Calculations on an In atom (bonded to 5 O at 2.07 to 2.20 Å) in InGaZnO4 in a low-density amorphous state at 5.53 g/cm³ (defect-free, quenched sample 8) with r²SCAN with semicore states (remark: such values missed their lab check, which had only other elements; a learned potential made the glass) yield a ¹¹⁵In nuclear quadrupole coupling constant (C_Q) of 59 MHz.